SevenNet-0 (machine-learned potential) predicts that FeNiAl2 [P4/mmm] (remark: without LO-TO splitting) has a highest optical phonon frequency at Γ of 344 cm⁻¹.
PET-OMat-S (machine-learned potential) predicts that HfTa2NbC3 [R3m] (remark: without LO-TO splitting) has a highest optical phonon frequency at Γ of 683 cm⁻¹.
PET-OMAD-S (machine-learned potential) gives SnCd5SeTe5 [Cm, no. 8] (remark: without LO-TO splitting) a highest optical phonon frequency at Γ of 137 cm⁻¹.
PET-MAD-S 1.6 (machine-learned potential) gives the La-Rh-Ag compound La2Rh3Ag [R-3m, no. 166] (remark: without LO-TO splitting) a highest optical phonon frequency at Γ of 240 cm⁻¹.
SevenNet-l3i5 (machine-learned potential) predicts that Ti2NbMoCo4Al4 [Cm, no. 8] (remark: without LO-TO splitting) has a highest optical phonon frequency at Γ of 379 cm⁻¹.
DFT-PBEsol predicts that TiTaAl [P63/mmc] (remark: without LO-TO splitting) has a highest optical phonon frequency at Γ of 357 cm⁻¹.
DFT-PBEsol gives TaZr2Ru4Ge2Si2 [Immm] (remark: without LO-TO splitting) a highest optical phonon frequency at Γ of 447 cm⁻¹.
GFN1-xTB (tight binding) predicts that tin lead silicide (Sn4PbSi3) [Amm2, no. 38] (remark: without LO-TO splitting) has a highest optical phonon frequency at Γ of 398 cm⁻¹.